DFT results

Within r2SCAN (VASP, free layers: 2, k points: 12, layers: 4), oxygen on the (111) face of platinum subjected to -2.2% strain is found to have a ΔE_ads(O, θ = 1/4 ML) of -0.941 eV, a differential adsorption energy of oxygen on going from 1/4 to 1/2 monolayer of -0.505 eV, a differential adsorption energy of oxygen on going from 1/2 to 1 monolayer of 1.19 eV and a ΔΦ at 1/4 ML of 0.061 eV.

Within PET-MAD (a learned potential), the N diffusion jump across site 19 along the 143° Si3+–O–Si4+ linkage in model A of the (110) Si/SiO2 interface at a strain of -1.2% is found to have a net energy change on hopping of -0.341 eV and a migration energy of 0.0566 eV.

O2 on Pd(111) precovered with 1/4 ML O was studied in PET-MAD (a learned potential), where its O2 dissociation barrier equals 0.00 eV and its ΔE for dissociative adsorption of O2 equals -3.01 eV.

P for Ge in the film (site 1, with 3 Ti and 2 Si as neighbours) at a contact of amorphous Ti0.62(Si,Ge)0.38 on Si0.5Ge0.5, sample 1 was studied in PET-MAD (a learned potential, unrelaxed), where its segregation energy relative to the bulk equals -1.12 eV.

C hopping along CH2(for O)-Si⁴⁺-CH2(for O) at a Si(110)/SiO2 interface, model D (around 25: Si-O-Si 141° and 127°) at +2.0% strain was studied in PET-MAD (a learned potential), where its net energy change on hopping equals 3.53 eV and its migration energy equals 3.89 eV.

O adsorbed on monolayer Fe on Ni(111) under +2% strain was studied in r2SCAN (our DFT code) (remark: may be unconverged), where its ΔΦ at 1/4 ML equals 0.52 eV.

a-Ti0.50Si0.50/Si interface model 21 with Sb_Si in plane 1 (site 1, 4 Si in the first shell) was studied in PET-MAD (a learned potential, unrelaxed), where its segregation energy relative to the bulk equals -0.113 eV.

a (10-14) grain boundary in Ru with its roomy atom taken out and S for its tight atom was studied in PET-MAD (a learned potential), where its grain boundary segregation energy per defect equals -1.15 eV, its GB energy equals 1.52 J m⁻² and its excess volume per unit area equals 1.03 Å.

the oxidative addition of the H3Ge–OSiH3 bond to SiFCl was studied in OrbMol (a learned potential, on PBE0 structures), where its binding energy E_b of the complex equals 51.16 kJ/mol, its insertion TS energy relative to isolated reactants equals -14.14 kJ/mol and its energy of reaction equals -226.48 kJ/mol.

a-Ti0.50Si0.50/Si interface model 1 with As_Si in plane 2 (site 1, 4 Si in the first shell) was studied in r2SCAN (our DFT code, unrelaxed), where its segregation energy relative to the bulk equals -0.536 eV and its electron SBH shift equals -0.200 eV.

Within r²SCAN, substitutional Sn on Si site 2 (4 Si neighbors) in layer 4 of the a-Ti0.33(Si,Ge)0.67/Si0.5Ge0.5 contact (sample 3) is found to have a dopant-induced volume change of 7.59 Å^3, a residual energy following removal of the dopant impurity of 0.00012 eV and a residual volume change after dopant removal (absolute value) of 0.13 Å^3.

substitutional Al on Si site 4 (1 Ti and 4 Si neighbors) in layer 3 of the a-Ti0.50Si0.50/Si interface (sample 1) was studied in HSE06 with spin–orbit coupling, where its segregation energy relative to the bulk equals -1.53 eV and its electron SBH shift equals 0.335 eV.

O* on the Co(0001)-supported Ni monolayer was studied in the mean of r2SCAN and BEEF-vdW, where its ΔE_ads(O, θ = 1/4 ML) equals -2.15 eV, its differential adsorption energy of oxygen on going from 1/4 to 1/2 monolayer equals -1.19 eV, its differential adsorption energy of oxygen on going from 1/2 to 1 monolayer equals 0.286 eV, its ΔΦ at 1/4 ML equals 1 eV, its vertical vibrational frequency of oxygen at a coverage of 1/4 monolayer equals 496 cm^-1 and its energy change on swapping the surface and subsurface layers under oxygen equals -0.12 eV atom⁻¹.

Within a tunnelling model on r2SCAN (VASP, relaxed), substitutional In on Si site 4 (2 Hf and 4 Si neighbors) in layer 2 of the a-Hf0.50Si0.50/Si interface (sample 3) is found to have a log₁₀[ρ_c/(Ω cm²)] of -8.72.

Within PET-MAD (a learned potential), S hopping along O-Si⁴⁺-NH(for O) in amorphous SiO2, model A (around 28: Si-O-Si 126° and 147°) is found to have a net energy change on hopping of -0.926 eV and a migration energy of 2.64 eV.

a Σ11(113) GB in Co with two N interstitials (sites 1 and 2) was studied in PET-OMATPES (a learned potential), where its grain boundary segregation energy per defect equals -0.0572 eV, its GB energy equals 0.402 J m⁻² and its excess volume per unit area equals 0.766 Å.

oxygen on W(110), after 100 L of O2 at 300 K was studied in PET-MAD (a learned potential), where its adsorption energy of the last O atoms added equals -4.42 eV and its mean E_ad of atomic oxygen equals -4.78 eV.

O2 on a monolayer of Os on Re(0001) at +4% strain, with oxygen at 3/4 ML was studied in PET-MAD (a learned potential), where its O2 dissociation barrier equals 0.00 eV and its ΔE for dissociative adsorption of O2 equals -5.15 eV.

a Σ11(113) grain boundary in Ir with O in hole 2 and F for its roomy atom and B for its tight atom, in a 2-fold cell was studied in PET-MAD (a learned potential), where its grain boundary segregation energy per defect equals -0.978 eV, its GB energy equals -1.46 J m⁻² and its excess volume per unit area equals 1.46 Å.

a-Ti0.50Si0.50/Si interface model 14 with S_Si in plane 2 (site 1, 4 Si in the first shell) was studied in HSE06 with spin–orbit coupling, where its segregation energy relative to the bulk equals -2.22 eV and its electron SBH shift equals -0.0105 eV.

Within PET-MAD (a learned potential), Si hopping along C(for Si⁰)-Si²⁺-O at a Si(001)/SiO2 interface, model B (entry 46: Si-Si 2.34 Å, Si-O-Si 150°) at +1.4% strain is found to have a net energy change on hopping of 1.25 eV and a migration energy of 1.94 eV.

the insertion of Al(NH2) into H3Si-SiH3 was studied in r2SCAN (Psi4), where its insertion TS energy relative to isolated reactants equals 89.49 kJ/mol, its energy of reaction equals -112.74 kJ/mol and its ΔE_ST of the inserting species equals 214.11 kJ/mol.

S for Si in the film (site 7, with 7 Ti, 2 Ge and 1 Si as neighbours) at a contact of amorphous Ti0.50(Si,Ge)0.50 on Si0.5Ge0.5, wide sample 3 was studied in HSE06 with spin–orbit coupling, where its segregation energy relative to the bulk equals -3.10 eV and its electron SBH shift equals -0.00316 eV.

Si hopping along Si⁰-Sn(for Si³⁺)-O at a Si(110)/SiO2 interface, model D (entry 7: Si-Si 2.23 Å, Si-O-Si 127°) was studied in HSE06 (CP2K, on relaxed structures), where its defect formation energy E_form, taking the atom in crystalline silicon as the reference equals 0.649 eV and its net energy change on hopping equals 1.71 eV.

indium replacing silicon at site 2 (surrounded by 2 Ge and 2 Si) in atomic layer 3 of sample 9 of an amorphous Ti0.50(Si,Ge)0.50 contact on Si0.5Ge0.5 was studied in r2SCAN (VASP, relaxed, k points: 6, spin orbit: False), where its segregation energy relative to the bulk equals -0.667 eV, its electron SBH shift equals 0.463 eV and its dopant-induced volume change equals 4.55 Å^3.

oxygen adsorbed on Mo(110) with a subsurface Ru layer was studied in PET-MAD (a learned potential), where its ΔE_ads(O, θ = 1/4 ML) equals -5.96 eV, its differential adsorption energy of oxygen on going from 1/4 to 1/2 monolayer equals -5.00 eV, its differential adsorption energy of oxygen on going from 1/2 to 1 monolayer equals -4.37 eV and its vertical vibrational frequency of oxygen at a coverage of 1/4 monolayer equals 485 cm^-1.

the oxidative addition of the H3C–SiH2F bond to BF was studied in CCSD(T) (PySCF, jul-cc-pV(D+d)Z), where its energy of reaction equals -168.48 kJ/mol and its ΔE_ST of the inserting species equals 336.77 kJ/mol.

the O–Si(IV)–O migration pathway of lithium at the interface between Si(001) and SiO2 for charge state +1 (structure B strained by -1.5%, around site 21, Si–O–Si bridges of 150° and 141°) was studied in PET-MAD (a learned potential), where its net energy change on hopping equals -0.619 eV and its migration energy equals 0.143 eV.

Within PET-MAD (a learned potential), the Sn(Si3+ site)-O-Si4+ migration pathway of gallium in Si(110)/SiO2 interface structure A (strain -1.2%, system charge +1, across #1, Si-O-Si = 125 deg) is found to have a net energy change on hopping of 1.47 eV and a migration energy of 2.08 eV.

Within r2SCAN (VASP, relaxed, force limit: 0.01, spin orbit: False), Sn for Si in plane 2 (site 4, with 2 Ti and 4 Si as neighbours) at a contact of amorphous Ti0.50Si0.50 on Si, sample 9 is found to have a segregation energy relative to the bulk of -0.595 eV, an electron SBH shift of 0.131 eV and a dopant-induced volume change of 7.21 Å^3.

the O-covered Pd–Ir–Pd(111) surface under a strain of -3% was studied in r2SCAN (our DFT code, free layers: 2, k points: 12, layers: 4), where its ΔE_ads(O, θ = 1/4 ML) equals -1.30 eV, its differential adsorption energy of oxygen on going from 1/4 to 1/2 monolayer equals -0.481 eV, its differential adsorption energy of oxygen on going from 1/2 to 1 monolayer equals 0.844 eV, its ΔΦ at 1/4 ML equals 0.89 eV and its vertical vibrational frequency of oxygen at a coverage of 1/4 monolayer equals 494 cm^-1.

Within the mean of r2SCAN and BEEF-vdW, O* on the Pt monolayer of Pt/Os/Re(0001) with +4% applied strain is found to have a ΔE_ads(O, θ = 1/4 ML) of -0.951 eV, a differential adsorption energy of oxygen on going from 1/4 to 1/2 monolayer of -0.642 eV, a differential adsorption energy of oxygen on going from 1/2 to 1 monolayer of 0.252 eV, a vertical vibrational frequency of oxygen at a coverage of 1/4 monolayer of 405 cm^-1 and an energy change on swapping the surface and subsurface layers under oxygen of -0.032 eV atom⁻¹.